Q: What does r²SCAN give for Sb_i^× in YZnSbO (P4/nmm, tetragonal) (calculated in a cell of 32 atoms)?
A: The calculated E_LUMO − E_HOMO is 0.000 eV.

Q: What does HSE06 give for a neutral Si interstitial in LaSi2TaO8 (I-4) (24-atom cell)?
A: The calculated E_LUMO − E_HOMO is 2.051 eV, the net spin magnetization integrated over the cell is 0.000 μB and the largest local spin magnetic moment μ_spin is 0.511 μB.

Task: estimate the HSE06 result for silicon-site vanadium in hexagonal tungsten silicide (1 out of 18) (remark: doubtful: the moment doesn't fit the electron count, so bands are partly filled on this k-mesh).
Answer: calculated E_LUMO − E_HOMO 0.000 eV, net spin magnetization integrated over the cell 1.75 μB and largest local spin magnetic moment μ_spin 1.707 μB

Task: estimate the r²SCAN result for Yb2ZnS2Te2O14 (P-1, triclinic) (remark: 4f levels left out).
Answer: calculated E_LUMO − E_HOMO 4.657 eV